Cd3HgS4 (#121) | r2SCAN | electronic permittivity by r2SCAN: 6.23
Ge3Hf5 (#193) | r2SCAN | surface energy of the lowest termination of the easiest face: 1.47 J/m² | work function of the lowest termination of the easiest face: 4.14 eV
Ag3BiTe4(110) surface (#12) | r2SCAN+rVV10 | work function: 5.12 eV
Cl2GdH(100) surface (#11) | r2SCAN+rVV10 | surface energy: 0.11 J/m²
AuBiSr2 (#225) | the study of doping limits (r2SCAN, against HSE06's band edges) | p-type doping limit above the valence-band top: 0.09 eV
Ga4NaPt2(101) surface (#62), slab: large | r2SCAN | adsorption energy of H by r2SCAN: -0.009 eV
dehydroxylated pyrophyllite (Al2O11Si4) (#2) | r2SCAN | electronic permittivity: 2.37
Ta3Mo (Immm), (015) surface | r2SCAN | surface energy: 2.97 J/m²